Relaxed structures from a DFT study of interstitial C near the interface of nitrided SiO2 on 4H-SiC(11-20)

They can include metastable forms and reference structures, such as a clean host or a free molecule. Learned potentials proposed many of the starting structures, and made any amorphous part.

A periodic cell (C69H4N12O60Si107, charge -2), relaxed in r2SCAN:
252
Lattice="10.6618 0 0 0 10.0772 0 0.2082 1.0451 27.3764" pbc="T T T"
C 2.722 2.138 0.522
Si 2.617 0.196 0.557
Si 0.951 2.888 0.625
Si 8.026 0.397 0.74
Si 9.941 5.383 0.668
Si 6.209 7.805 0.735
Si 0.82 7.869 0.671
C 6.323 9.677 0.691
Si 6.282 2.855 0.786
N 0.869 4.643 0.821
Si 4.602 5.278 0.779
N 9.909 7.149 0.794
N 0.977 9.636 0.788
N 7.873 2.149 0.901
N 6.237 4.608 0.879
N 4.628 7.042 0.85
Si 3.481 7.782 2.022
C 0.062 2.131 2.126
C 8.95 4.668 2.114
C 1.723 7.168 2.058
C 7.244 7.166 2.147
C 3.611 9.682 2.053
Si 0.095 0.241 2.163
Si 5.388 0.247 2.184
C 5.363 2.128 2.231
Si 3.6 2.745 2.184
Si 8.935 2.782 2.176
C 3.599 4.609 2.182
Si 1.842 5.294 2.172
Si 7.172 5.273 2.212
Si 8.991 7.791 2.164
C 8.986 9.699 2.15
C 3.731 7.063 3.573
Si 2.744 0.188 3.689
Si 8.109 0.26 3.731
C 2.717 2.102 3.71
C 8.1 2.148 3.746
Si 0.953 2.762 3.713
Si 6.295 2.76 3.749
C 6.306 4.623 3.735
C 0.961 4.656 3.732
Si 9.847 5.287 3.723
C 9.86 7.186 3.736
Si 1.006 7.775 3.734
C 0.962 9.677 3.723
C 6.338 9.711 3.711
Si 4.465 5.345 3.809
Si 6.513 7.83 3.799
C 5.051 7.05 4.295
C 3.631 9.666 5.248
Si 0.096 0.238 5.273
Si 5.407 0.209 5.254
C 0.08 2.133 5.271
C 5.399 2.118 5.278
Si 3.616 2.747 5.265
Si 8.967 2.766 5.281
C 3.596 4.613 5.315
C 8.959 4.647 5.273
Si 1.844 5.294 5.282
Si 7.167 5.3 5.262
Si 3.619 7.755 5.274
Si 9.044 7.797 5.318
C 8.986 9.691 5.281
C 1.771 7.169 5.367
C 7.339 7.181 5.353
C 2.732 2.113 6.821
C 8.062 2.132 6.824
Si 0.961 2.753 6.812
Si 6.279 2.764 6.802
C 0.95 4.633 6.834
C 6.281 4.654 6.818
Si 4.498 5.294 6.812
Si 9.845 5.278 6.817
Si 6.265 7.778 6.788
C 0.96 9.684 6.841
C 6.288 9.674 6.809
Si 2.743 10.294 6.797
Si 8.066 10.309 6.807
C 4.476 7.168 6.926
C 9.86 7.169 6.882
Si 0.946 7.79 6.867
Si 7.162 5.285 8.347
Si 5.394 10.309 8.334
C 5.392 2.131 8.352
C 10.72 2.129 8.365
Si 3.613 2.753 8.354
Si 8.943 2.756 8.358
C 3.613 4.636 8.376
C 8.939 4.643 8.365
Si 1.84 5.272 8.357
C 1.845 7.167 8.401
C 7.16 7.173 8.368
Si 3.616 7.79 8.411
Si 8.933 7.79 8.365
C 3.616 9.684 8.375
C 8.948 9.683 8.368
Si 0.065 10.313 8.366
C 2.715 2.13 9.92
C 8.046 2.131 9.914
Si 0.936 2.75 9.898
Si 6.269 2.759 9.88
C 0.939 4.638 9.909
C 6.274 4.647 9.903
Si 4.498 5.277 9.897
Si 9.824 5.271 9.895
C 9.835 7.166 9.912
Si 0.954 7.788 9.905
Si 6.283 7.793 9.89
C 0.949 9.679 9.935
C 6.28 9.684 9.888
Si 2.727 10.311 9.905
Si 8.057 10.313 9.893
C 4.512 7.173 9.959
C 5.383 2.143 11.427
C 10.705 2.124 11.449
Si 3.593 2.761 11.45
C 3.619 4.652 11.45
Si 1.833 5.263 11.429
Si 7.15 5.282 11.431
C 1.847 7.17 11.442
C 7.177 7.178 11.435
Si 8.963 7.794 11.431
Si 5.399 10.318 11.407
Si 8.921 2.742 11.456
C 8.924 4.635 11.454
Si 3.63 7.795 11.469
C 3.611 9.693 11.47
C 8.941 9.687 11.451
Si 10.718 10.304 11.472
C 2.663 2.139 13.046
C 8.018 2.121 13.046
Si 0.889 2.717 13.008
Si 6.249 2.767 12.975
C 0.93 4.621 12.987
C 6.264 4.656 13.024
Si 4.479 5.286 13.001
Si 9.843 5.278 12.956
C 4.552 7.167 13.047
C 9.887 7.166 12.975
Si 0.994 7.783 12.984
Si 6.317 7.792 12.981
C 6.292 9.688 12.96
Si 2.705 10.332 13.006
Si 8.069 10.293 13.007
C 0.95 9.672 13.09
N 10.574 2.002 14.335
N 5.224 2.14 14.265
N 3.49 4.621 14.328
N 2.009 7.103 14.267
N 7.32 7.136 14.295
Si 1.879 5.365 14.414
Si 8.935 7.812 14.442
N 9.006 9.576 14.361
Si 5.343 10.453 14.366
Si 8.988 2.759 14.534
Si 3.64 2.868 14.461
Si 7.24 5.376 14.46
Si 3.586 7.818 14.493
C 3.647 9.685 14.494
C 8.995 4.663 14.55
Si 10.595 10.326 14.559
H 3.139 10.046 15.397
O 6.336 10.114 15.592
O 0.914 5.148 15.741
H 8.412 2.271 15.809
O 6.467 4.928 15.818
O 9.637 7.105 15.765
Si 9.974 5.493 15.911
O 4.171 7.329 15.936
O 3.148 2.516 16.001
O 0.435 9.902 16.091
O 4.157 4.687 17.139
Si 5.742 5.051 17.23
Si 6.399 10.016 17.166
Si 3.338 3.322 17.405
O 9.534 5.043 17.412
Si 4.643 7.597 17.448
O 7.785 9.342 17.585
O 5.153 9.116 17.657
Si 0.531 9.977 17.715
O 6.42 1.411 17.786
O 5.843 6.562 17.784
O 0.397 1.447 18.14
O 1.903 3.588 18.073
O 6.406 4 18.259
O 1.956 9.433 18.262
O 4.22 2.502 18.505
O 3.439 7.34 18.497
O 10.084 9.152 18.584
Si 5.827 2.564 18.717
Si 0.959 2.671 19.013
Si 9.878 5.027 18.985
Si 8.526 9.28 19.01
O 0.43 6.064 19.301
Si 2.744 8.522 19.349
O 10.34 3.548 19.456
O 7.883 8.017 19.784
O 8.623 5.489 19.911
O 8.255 10.583 19.945
O 3.927 9.349 20.068
O 6.296 2.329 20.228
O 1.856 2.174 20.258
O 1.778 7.923 20.505
Si 0.652 6.798 20.734
Si 8.427 6.865 20.769
Si 7.201 1.205 20.968
O 9.894 7.418 21.219
Si 4.551 9.782 21.492
O 6.137 10.153 21.462
Si 2.354 1.86 21.75
O 3.732 1.036 21.875
O 1.026 5.709 21.875
O 7.454 6.63 22.022
O 8.062 1.963 22.109
O 1.137 1.032 22.434
O 4.313 8.56 22.514
O 2.664 3.195 22.611
O 9.704 4.093 22.635
O 7.017 4.22 22.908
Si 8.337 3.274 23.036
Si 0.187 5.153 23.156
Si 6.836 5.792 23.287
O 5.296 6.293 23.532
Si 4.927 7.868 23.845
O 10.156 6.36 23.937
Si 1.016 10.875 24.037
O 6.373 8.52 24.072
Si 2.341 3.417 24.191
O 1.236 4.58 24.227
O 1.949 9.63 24.412
O 10.136 10.728 24.419
O 8.582 2.784 24.559
O 7.686 5.971 24.654
O 1.637 2.091 24.785
O 8.88 8.249 24.998
O 7.565 10.514 24.968
O 3.635 3.749 25.067
Si 9.094 6.653 25.11
O 3.959 8.203 25.099
Si 8.891 1.327 25.193
Si 7.431 8.929 25.206
Si 2.812 9.189 25.717
O 9.544 6.092 26.546
Si 4.063 4.007 26.619
O 6.947 8.4 26.631
O 3.366 10.492 26.558
O 1.763 8.416 26.663
O 9.163 1.304 26.766
O 5.614 3.476 26.818
H 0.406 3.597 26.774
O 4.149 5.635 26.802
H 5.99 11.066 27.178

A periodic cell (C69H4N12O60Si107, charge -2), relaxed in r2SCAN:
252
Lattice="10.6618 0 0 0 10.0772 0 0.2082 1.0451 27.3764" pbc="T T T"
C 2.683 2.085 0.547
Si 2.594 0.124 0.602
Si 0.879 2.803 0.555
N 0.822 4.58 0.56
Si 9.882 5.336 0.614
Si 7.976 0.373 0.723
Si 0.882 7.799 0.742
Si 6.139 7.793 0.699
C 6.259 9.664 0.69
Si 6.224 2.823 0.772
Si 4.534 5.253 0.774
N 9.949 7.096 0.844
N 0.969 9.555 0.82
N 7.806 2.116 0.876
N 6.141 4.573 0.864
N 4.575 7.006 0.88
C 8.831 4.64 2.032
Si 1.744 5.172 1.991
C 10.65 2.03 2.05
Si 8.886 2.761 2.137
C 1.848 7.066 2.108
C 7.145 7.149 2.117
Si 8.926 7.774 2.142
C 3.587 9.62 2.121
C 8.922 9.667 2.129
Si 0.056 0.158 2.176
Si 5.342 0.235 2.202
C 5.319 2.119 2.242
Si 3.545 2.716 2.207
C 3.537 4.606 2.21
Si 7.112 5.259 2.152
Si 3.583 7.709 2.193
C 0.71 4.409 3.27
Si 0.87 2.656 3.625
Si 2.677 0.174 3.717
Si 8.066 0.229 3.717
C 2.684 2.09 3.736
C 8.057 2.136 3.734
C 6.255 4.656 3.746
Si 9.795 5.262 3.676
C 9.718 7.175 3.682
Si 6.275 7.776 3.719
C 0.929 9.623 3.739
C 6.276 9.674 3.725
Si 6.265 2.764 3.751
Si 4.44 5.269 3.77
C 4.482 7.17 3.77
Si 0.971 7.333 3.821
C 1.005 5.472 4.233
Si 8.955 7.79 5.242
Si 0.082 0.213 5.255
Si 5.411 0.255 5.268
C 0.066 2.133 5.276
C 5.397 2.143 5.295
Si 3.6 2.751 5.279
Si 8.957 2.757 5.266
C 8.947 4.629 5.262
Si 7.178 5.27 5.272
C 7.169 7.168 5.276
Si 3.674 7.852 5.335
C 3.647 9.721 5.277
C 8.948 9.683 5.272
C 3.676 4.631 5.367
C 1.968 7.311 5.497
Si 1.996 5.423 5.608
C 2.738 2.138 6.842
C 8.074 2.136 6.835
Si 0.965 2.764 6.821
Si 6.3 2.766 6.82
Si 9.899 5.29 6.768
C 9.87 7.188 6.809
Si 6.316 7.803 6.82
C 6.301 9.694 6.82
Si 2.736 10.327 6.817
Si 8.08 10.322 6.809
C 6.329 4.651 6.853
Si 4.569 5.281 6.862
C 4.561 7.18 6.871
Si 0.98 7.862 6.889
C 0.95 9.732 6.865
C 0.994 4.632 6.974
Si 8.984 7.801 8.345
Si 5.41 10.328 8.346
C 5.405 2.146 8.367
C 0.071 2.15 8.387
Si 3.628 2.774 8.369
Si 8.964 2.777 8.361
C 3.647 4.662 8.407
C 8.986 4.663 8.362
Si 7.218 5.29 8.363
C 1.863 7.185 8.429
C 7.211 7.184 8.366
Si 3.64 7.805 8.38
C 3.631 9.697 8.376
C 8.966 9.692 8.369
Si 0.072 10.345 8.383
Si 1.861 5.285 8.451
C 2.735 2.147 9.931
C 8.068 2.147 9.921
Si 0.953 2.768 9.918
Si 6.293 2.774 9.891
C 6.311 4.663 9.916
Si 4.537 5.293 9.918
Si 9.857 5.283 9.904
C 4.542 7.19 9.934
C 9.869 7.181 9.907
Si 0.983 7.809 9.929
Si 6.319 7.809 9.888
C 0.968 9.7 9.949
C 6.302 9.698 9.891
Si 2.744 10.328 9.913
Si 8.08 10.328 9.895
C 0.967 4.652 9.977
C 5.406 2.159 11.436
Si 7.181 5.295 11.445
C 7.205 7.193 11.435
Si 8.992 7.809 11.429
Si 5.421 10.334 11.412
C 10.726 2.14 11.467
Si 3.617 2.777 11.461
Si 8.943 2.758 11.464
C 3.649 4.669 11.467
C 8.951 4.651 11.465
Si 1.861 5.28 11.473
C 1.877 7.188 11.462
Si 3.658 7.811 11.463
C 3.634 9.708 11.473
C 8.962 9.702 11.454
Si 10.739 10.322 11.484
Si 0.911 2.733 13.026
Si 6.273 2.782 12.985
C 0.956 4.636 13.021
C 6.291 4.671 13.035
Si 4.507 5.3 13.015
Si 9.869 5.293 12.967
C 4.579 7.183 13.042
C 9.913 7.181 12.977
Si 1.021 7.8 12.999
Si 6.344 7.808 12.982
C 6.314 9.703 12.961
Si 2.726 10.348 13.012
Si 8.091 10.308 13.01
C 8.04 2.136 13.054
C 2.687 2.155 13.055
C 0.972 9.688 13.1
N 10.594 2.016 14.35
N 5.246 2.154 14.273
N 3.518 4.639 14.343
N 2.035 7.12 14.282
N 7.344 7.15 14.295
Si 1.904 5.383 14.441
Si 8.957 7.827 14.444
N 9.025 9.59 14.362
Si 5.364 10.467 14.368
Si 9.008 2.774 14.544
Si 3.663 2.884 14.472
Si 7.263 5.391 14.473
Si 3.613 7.834 14.495
C 3.67 9.699 14.495
C 9.017 4.678 14.559
Si 10.613 10.34 14.565
H 3.163 10.059 15.4
O 6.352 10.117 15.591
H 8.429 2.287 15.817
O 6.483 4.948 15.827
O 0.939 5.172 15.767
O 9.657 7.12 15.768
Si 9.994 5.508 15.92
O 4.207 7.342 15.934
O 3.16 2.528 16.006
O 0.445 9.901 16.091
O 4.165 4.694 17.147
Si 5.75 5.059 17.239
Si 6.412 10.027 17.166
Si 3.343 3.33 17.414
O 9.537 5.048 17.409
Si 4.657 7.607 17.455
O 7.803 9.361 17.575
O 5.17 9.125 17.665
Si 0.531 9.98 17.715
O 6.425 1.423 17.778
O 5.85 6.568 17.799
O 0.393 1.452 18.129
O 1.908 3.587 18.084
O 6.411 4.004 18.265
O 1.955 9.435 18.257
O 4.224 2.507 18.511
O 3.441 7.349 18.49
O 10.089 9.155 18.589
Si 5.83 2.569 18.719
Si 0.954 2.667 19.014
Si 9.874 5.024 18.984
Si 8.53 9.283 19.007
O 0.424 6.06 19.304
Si 2.735 8.523 19.346
O 10.333 3.545 19.451
O 7.874 8.012 19.756
O 8.613 5.484 19.898
O 8.25 10.576 19.952
O 3.91 9.364 20.059
O 6.294 2.323 20.229
O 1.831 2.155 20.264
O 1.767 7.92 20.498
Si 0.636 6.799 20.736
Si 8.407 6.862 20.747
Si 7.19 1.194 20.971
O 9.87 7.419 21.206
Si 4.531 9.791 21.485
O 6.121 10.142 21.455
Si 2.329 1.842 21.758
O 3.732 1.057 21.869
O 0.998 5.714 21.882
O 7.408 6.625 21.978
O 8.043 1.953 22.114
O 1.139 0.977 22.439
O 4.253 8.571 22.499
O 2.605 3.185 22.617
O 9.659 4.104 22.625
O 6.972 4.212 22.877
Si 8.298 3.277 23.03
Si 10.804 5.158 23.155
Si 6.78 5.788 23.239
O 5.241 6.292 23.482
Si 4.875 7.864 23.817
O 10.108 6.374 23.919
O 6.322 8.524 24.023
Si 0.975 10.843 24.043
Si 2.277 3.401 24.197
O 1.173 4.566 24.231
O 10.081 10.728 24.385
O 1.885 9.597 24.465
O 8.539 2.791 24.556
O 7.622 5.985 24.602
O 1.589 2.065 24.781
O 7.501 10.528 24.935
O 8.812 8.267 24.968
O 3.569 3.727 25.076
Si 9.023 6.668 25.071
O 3.93 8.187 25.089
Si 8.84 1.322 25.173
Si 7.362 8.943 25.166
Si 2.784 9.153 25.747
O 9.41 6.11 26.513
Si 3.996 3.959 26.63
O 6.847 8.406 26.583
O 3.35 10.455 26.587
O 9.108 1.264 26.746
H 0.383 3.422 26.706
O 1.781 8.35 26.707
O 5.552 3.442 26.811
O 4.054 5.591 26.83
H 5.919 11.074 27.19

A periodic cell (C69H4N12O60Si107, charge -1, net moment 1 μB), relaxed in r2SCAN:
252
Lattice="10.6618 0 0 0 10.0772 0 0.2082 1.0451 27.3764" pbc="T T T"
Si 2.639 0.26 0.535
C 2.734 2.182 0.509
Si 0.978 2.933 0.625
Si 6.262 7.814 0.643
Si 8.049 0.42 0.717
Si 10.005 5.42 0.674
N 4.651 7.065 0.687
C 6.342 9.695 0.67
Si 6.297 2.88 0.765
Si 4.62 5.309 0.75
Si 1.002 7.875 0.761
N 1.034 9.642 0.815
N 7.885 2.171 0.893
N 6.25 4.633 0.861
N 0.925 4.685 0.853
N 10.095 7.167 0.864
C 7.341 7.18 2.041
Si 3.686 7.889 1.961
C 3.618 9.771 2.022
C 0.08 2.151 2.116
C 8.973 4.687 2.1
Si 9.064 7.82 2.132
C 9.01 9.727 2.137
Si 0.114 0.262 2.152
Si 5.409 0.292 2.161
C 5.378 2.162 2.213
Si 3.607 2.747 2.175
Si 8.951 2.805 2.16
C 3.626 4.626 2.202
Si 1.887 5.306 2.218
Si 7.194 5.297 2.179
C 1.952 7.197 2.21
C 4.84 7.56 3.249
Si 6.524 7.908 3.599
Si 2.74 0.2 3.677
Si 8.131 0.301 3.72
C 2.715 2.1 3.711
C 8.112 2.182 3.734
Si 0.948 2.763 3.716
Si 6.301 2.757 3.742
C 6.305 4.633 3.726
C 0.959 4.66 3.744
Si 9.843 5.296 3.718
C 9.86 7.197 3.732
C 0.958 9.689 3.731
C 6.373 9.78 3.695
Si 0.998 7.796 3.769
Si 4.455 5.098 3.87
C 4.282 6.766 4.258
Si 5.409 0.206 5.247
C 7.169 7.201 5.23
Si 0.075 0.24 5.28
C 0.063 2.139 5.272
C 5.385 2.107 5.272
Si 3.58 2.673 5.308
Si 8.952 2.784 5.282
C 8.932 4.671 5.267
Si 1.821 5.253 5.307
Si 7.129 5.303 5.255
Si 8.957 7.803 5.277
C 3.616 9.63 5.253
C 8.962 9.697 5.274
C 3.54 4.497 5.382
C 1.726 7.155 5.379
Si 3.492 7.73 5.471
C 8.043 2.136 6.819
Si 0.932 2.744 6.828
Si 6.258 2.755 6.806
C 0.911 4.63 6.848
C 6.259 4.65 6.814
Si 4.47 5.257 6.826
Si 9.803 5.276 6.824
Si 6.234 7.782 6.79
C 0.925 9.672 6.845
C 6.267 9.672 6.808
Si 2.709 10.274 6.825
Si 8.047 10.315 6.808
C 2.694 2.071 6.851
C 9.775 7.168 6.853
Si 0.873 7.787 6.876
C 4.458 7.156 6.963
Si 5.37 10.305 8.343
C 5.367 2.127 8.352
C 10.691 2.123 8.371
Si 3.584 2.74 8.372
Si 8.916 2.752 8.367
C 3.581 4.628 8.388
C 8.909 4.638 8.368
Si 1.805 5.264 8.374
Si 7.134 5.274 8.353
C 1.799 7.161 8.397
C 7.127 7.166 8.351
Si 3.58 7.784 8.447
Si 8.896 7.79 8.368
C 3.591 9.67 8.387
C 8.919 9.681 8.367
Si 10.698 10.309 8.379
C 2.688 2.123 9.931
C 8.02 2.127 9.916
Si 0.909 2.744 9.911
Si 6.242 2.754 9.888
C 0.91 4.631 9.916
C 6.246 4.642 9.904
Si 4.468 5.266 9.914
Si 9.795 5.265 9.904
C 9.802 7.162 9.906
Si 0.92 7.782 9.916
Si 6.251 7.787 9.892
C 0.922 9.673 9.939
C 6.254 9.678 9.887
Si 2.699 10.306 9.921
Si 8.031 10.31 9.901
C 4.48 7.161 9.971
C 5.358 2.138 11.429
Si 1.806 5.256 11.441
Si 7.123 5.276 11.437
C 1.819 7.164 11.444
C 7.149 7.173 11.428
Si 8.935 7.789 11.435
Si 5.373 10.313 11.416
C 10.68 2.119 11.455
Si 8.895 2.737 11.465
Si 3.567 2.754 11.466
C 3.592 4.644 11.459
C 8.897 4.631 11.457
Si 3.601 7.788 11.485
C 3.586 9.686 11.477
C 8.915 9.682 11.452
Si 10.693 10.299 11.483
C 7.994 2.116 13.049
Si 0.865 2.713 13.02
Si 6.226 2.762 12.981
C 0.905 4.616 12.993
C 6.24 4.652 13.023
Si 4.455 5.28 13.012
Si 9.819 5.274 12.963
C 4.527 7.162 13.05
C 9.861 7.161 12.973
Si 0.969 7.778 12.992
Si 6.292 7.788 12.984
C 6.268 9.683 12.961
Si 2.682 10.328 13.019
Si 8.045 10.289 13.015
C 2.64 2.134 13.057
C 0.926 9.668 13.092
N 10.548 1.997 14.338
N 5.201 2.135 14.265
N 3.467 4.617 14.334
N 1.987 7.099 14.268
N 7.297 7.131 14.289
Si 1.857 5.361 14.423
Si 8.911 7.808 14.446
N 8.985 9.571 14.361
Si 5.325 10.449 14.376
Si 8.963 2.756 14.541
Si 3.62 2.864 14.478
Si 7.219 5.371 14.463
Si 3.564 7.814 14.502
C 3.627 9.68 14.501
C 8.973 4.659 14.553
Si 10.574 10.322 14.566
H 3.12 10.041 15.406
O 6.332 10.117 15.589
O 0.892 5.142 15.744
H 8.385 2.265 15.812
O 6.442 4.919 15.81
O 9.616 7.101 15.762
Si 9.953 5.489 15.919
O 4.162 7.318 15.933
O 3.138 2.512 16.016
O 0.426 9.895 16.085
O 4.148 4.685 17.145
Si 5.733 5.047 17.233
Si 6.398 10.017 17.167
Si 3.333 3.32 17.422
O 9.518 5.04 17.417
Si 4.642 7.593 17.444
O 5.151 9.113 17.643
O 7.787 9.348 17.585
Si 0.534 9.976 17.712
O 6.411 1.41 17.787
O 5.845 6.561 17.774
O 0.391 1.447 18.129
O 1.898 3.586 18.088
O 1.964 9.438 18.248
O 6.407 4 18.255
O 4.22 2.506 18.521
O 3.438 7.337 18.49
O 10.091 9.146 18.577
Si 5.829 2.567 18.721
Si 0.948 2.663 19.017
Si 9.874 5.024 18.99
Si 8.536 9.289 19.009
O 0.433 6.056 19.297
Si 2.75 8.527 19.337
O 10.33 3.543 19.458
O 7.896 8.03 19.791
O 8.623 5.496 19.914
O 8.283 10.601 19.938
O 3.938 9.354 20.049
O 6.317 2.341 20.229
O 1.835 2.149 20.263
O 1.785 7.93 20.493
Si 0.669 6.797 20.724
Si 8.443 6.875 20.769
Si 7.226 1.217 20.96
O 9.912 7.414 21.221
O 6.166 10.152 21.436
Si 4.58 9.789 21.462
Si 2.379 1.843 21.739
O 3.777 1.053 21.846
O 1.06 5.713 21.866
O 7.479 6.645 22.03
O 8.076 1.976 22.113
O 1.205 0.98 22.455
O 4.335 8.573 22.493
O 2.677 3.186 22.595
O 9.72 4.115 22.611
O 7.037 4.239 22.927
Si 8.359 3.295 23.025
Si 0.215 5.155 23.139
Si 6.871 5.813 23.298
O 5.335 6.321 23.556
Si 4.981 7.905 23.816
O 10.209 6.363 23.94
O 6.437 8.558 23.999
Si 1.059 10.859 24.056
Si 2.364 3.41 24.172
O 1.245 4.557 24.218
O 10.17 10.76 24.414
O 1.935 9.596 24.502
O 8.625 2.826 24.556
O 7.731 6.005 24.662
O 1.696 2.076 24.792
O 8.946 8.288 24.941
O 7.604 10.557 24.939
O 3.655 3.768 25.049
Si 9.144 6.691 25.093
O 4.054 8.275 25.091
Si 7.494 8.967 25.126
Si 8.929 1.366 25.175
Si 2.901 9.216 25.748
Si 4.076 4.027 26.594
O 9.594 6.18 26.556
O 7.023 8.431 26.558
O 3.414 10.564 26.552
O 9.192 1.331 26.756
O 5.626 3.498 26.807
H 0.418 3.679 26.776
O 4.144 5.647 26.808
O 1.967 8.403 26.785
H 6.012 11.095 27.158
